bilayer of GaSe-type GaInSe2 (Se-Ga-In-Se from the bottom) on SnSe2 in AbC BaaB stacking, sites labeled bottom to top, uppercase for anions and lowercase for cations, strained to the same lattice parameter
functional: DFT-LDA
remark: not checked against measurements
energy relative to AbC AccA stacking: 6.89 meV per unit cell
perpendicular distance between facing atomic planes of neighbouring layers: 2.915 angstrom
electrostatic potential offset between vacuum plateaus (top minus bottom): -238.6 mV
interlayer shear frequency ω_S in the rigid-layer model: 15.9 1/cm
wavenumber of the rigid-layer breathing mode: 25.5 1/cm

antiparallel bilayer of GaSe-type InS on ZrSe2 in AbC CbbC stacking, sites labeled bottom to top, uppercase for anions and lowercase for cations, strained to the same lattice parameter
functional: optB86b-vdW
remark: not checked against measurements; sensitive to the choice of valence shells
energy relative to AbC AccA stacking: 80.89 meV per unit cell
perpendicular distance between facing atomic planes of neighbouring layers: 3.601 angstrom

bilayer of GaSe-type GaInS2 (S-In-Ga-S from the bottom) on SnSe2 in AbC BaaB stacking, sites labeled bottom to top, uppercase for anions and lowercase for cations, strained to the same lattice parameter
functional: DFT-LDA
remark: not checked against measurements
energy relative to AbC AccA stacking: 9.11 meV per unit cell
perpendicular distance between facing atomic planes of neighbouring layers: 2.906 angstrom
electrostatic potential offset between vacuum plateaus (top minus bottom): 266.3 mV
interlayer shear frequency ω_S in the rigid-layer model: 14.8 1/cm
wavenumber of the rigid-layer breathing mode: 26.7 1/cm

bilayer of GaSe-type GaInS2 (S-In-Ga-S from the bottom) on ZrS2 midway between AbC AccA and AbC BaaB stacking, sites labeled bottom to top, uppercase for anions and lowercase for cations, strained to the same lattice parameter
functional: rev-vdW-DF2
remark: not checked against measurements
energy relative to AbC AccA stacking: 19.57 meV per unit cell
perpendicular distance between facing atomic planes of neighbouring layers: 3.087 angstrom
electrostatic potential offset between vacuum plateaus (top minus bottom): 375.2 mV